Calculated properties

| compound | symmetry | case | functional | remark | substitution energy [eV] |
|---|---|---|---|---|---|
| Ta3Fe | Fm-3m | Ta-site vanadium (next to 4 Fe and 4 Ta), 1/24 substitution | PET-OMat-S (machine-learned potential) | - | 0.20 |
| Be3ZnO4 | Amm2 | F substituting for O (next to 4 Be), 1 in 16 | SevenNet-0 (machine-learned potential) | - | 0.96 |
| trigonal Te | P3121 | P substituting for Te, 1 in 27 | PBE+D3(BJ) | doubtful | 0.45 |
| LaAgPb5 | P4/mmm | Hf substituting for La, 1 in 4 | PBEsol | - | 2.93 |